## polar orthorhombic (Pca21) Hf0.5Zr0.5O2 with Ge on 6.25% of the cation sites, film orientation (001), biaxial strain 0%, alloy model: one Hf15Zr15Ge2O64 SQS, domain state: single, tensor axes: 1 = long axis, 3 = P direction from the fluorite reference
r²SCAN+rVV10 results
clamped-ion piezoelectric constant e33: 0.58 C/m²
internal-strain part of the piezoelectric constant e33: -2.35 C/m²
clamped-ion elastic constant C33: 446 GPa

## Si substituting for Mo at the metastable form of the coincidence interface of tetragonal MoSi2(110) with O-terminated α-quartz SiO2(0001), single antisite per 1.59 nm², domain-matched 9:7 in surface cells, rotated 19°, residual strain of 4.4% and 4% in the SiO2
DFT (PBEsol) results
remark: the same calculation in r2SCAN missed its lab check; an idealized interface, with no sites tried inside the SiO2; the partner has distorted; the clean interface may be only metastable; the conductor would break within itself first; the fracture surfaces are metastable; the bare oxygen-rich face may have a lower form
Rice-Wang change in the work of separation per antisite atom (negative if embrittling) (antisite atom on the MoSi2 fracture surface): -0.12 eV